DFT results

hexagonal YRu₃Si₂ (P6/mmm, #191); TPSS; theoretical band gap 0.00 eV